Formula & Space group & Functional & Width of hyperbolic range [eV] & Mean interband ε2 from 800 to 2500 nm \\
\hline
Y$_{2}$CoPdAl$_{4}$ & Amm2 & r2SCAN & 0.00 & 28 \\
BaAg4Al9 & I4/mcm & r2SCAN & 0.00 & 64 \\
Ca$_{2}$Ni$_{5}$Si$_{4}$ & Fmmm & r2SCAN & 0.00 & 33 \\
YbAg$_{2}$ & Imma & r2SCAN & 0.00 & 47 \\
ZrPt$_{2}$Ag & P4/mmm & r2SCAN & 0.04 & 12 \\
Sc$_{5}$GaS$_{4}$ & I4/m & r2SCAN & 0.00 & 16 \\
MgBi2 & I4/mmm & r2SCAN+rVV10 & 0.00 & 22 \\
MgIn8Sn2 & P4/mmm & r2SCAN & 0.00 & 100 \\
Ag$_{2}$Au$_{2}$Sb & P4/mbm & r2SCAN & 0.00 & 34 \\
Sr$_{2}$RhZn$_{2}$ & C2/m & r2SCAN & 0.00 & 33 \\
CaAgGa2 & Cmcm & r2SCAN & 0.00 & 35 \\
Ca$_{2}$Pd$_{4}$GaAs$_{3}$ & P-4m2 & r2SCAN & 0.00 & 32 \\
BaRuZn$_{2}$In & P4/mmm & r2SCAN & 0.00 & 6.6 \\
La2Au4ZnGa3 & P-4m2 & r2SCAN & 0.00 & 36 \\
HfIrZn$_{11}$ & C2/m & r2SCAN & 0.00 & 51 \\
Y$_{3}$Zr$_{2}$N$_{4}$ & P-3m1 & r2SCAN+rVV10 & 0.00 & 33 \\
Mg$_{5}$Ga$_{4}$Al & P4/mmm & r2SCAN & 0.03 & 21 \\
Cu$_{2}$GaSnTe$_{4}$ & I-42m & r2SCAN+rVV10 & 0.34 & 5.3 \\
MgNiPdZn & I-4m2 & r2SCAN & 0.00 & 23 \\
YIr$_{3}$Al$_{2}$ & P6/mmm & r2SCAN & 0.00 & 37 \\
ScCu8Zn4 & I4/mmm & r2SCAN & 0.00 & 54 \\
Au2Sb & Cmcm & r2SCAN & 0.00 & 65 \\
YNi$_{3}$Be$_{2}$ & P6/mmm & r2SCAN & 0.00 & 46 \\
Au$_{3}$Zn$_{5}$ & Cmmm & r2SCAN & 0.00 & 33 \\
Ca$_{2}$YMg$_{9}$ & R-3m & r2SCAN & 0.00 & 45 \\
Ta$_{3}$Nb$_{2}$Mo$_{2}$ & R-3m & r2SCAN & 0.00 & 39 \\
MgZr$_{2}$Nb & C2/m & r2SCAN & 0.00 & 53 \\
YMgSi$_{3}$ & Cmcm & r2SCAN & 0.00 & 45 \\
LaAc$_{2}$ThP$_{4}$ & P2/m & r2SCAN+rVV10 & 0.00 & 0.59 \\
Mg5CuAg2 & Pbam & r2SCAN & 0.00 & 45 \\
SrMgZn$_{2}$In$_{2}$ & P-3m1 & r2SCAN & 0.00 & 28 \\
SrPdPtSn & R3m & r2SCAN & 0.65 & 9.8 \\